Simulation summary

At the transition-state theory on optB88-vdW//r²SCAN+rVV10 level, MoCl5 adsorbed on a full inhibitor layer of aniline (bound by aniline → C6H6N* + ½ H2; 2.0 per nm²), less one molecule per cell, on clean (110) surface of tungsten (slab cell with a surface area of 1.48 nm²) (remark: not checked against measurements; with estimated vibrations) shows an Arrhenius parameter Ea of molecular desorption at 400 °C of 6.46 eV, a lg(k_des/s⁻¹), molecular desorption, T = 250 °C of -43.6, a lg(k_des/s⁻¹), molecular desorption, T = 400 °C of -29.7 and a lg(k_des/s⁻¹), molecular desorption, T = 550 °C of -20.9.